Computed values

- N$_2$H$_4$* → NH$_2$NH* + H* on Ru(10$\bar{1}$5) at a DMPD precoverage of 1.2 nm⁻², 1.69 nm² cell, dmpd: 2,4-dimethylpentadienyl: rev-vdW-DF2 d$_{TS}$(N-H), breaking bond 1.51 Å, ν$_{imag}$ of the transition state (magnitude, slab frozen) 1230 cm-1, q$_{ads}$(TS), net Bader charge -0.20 e, zero-point energy contribution to the forward activation barrier -0.24 eV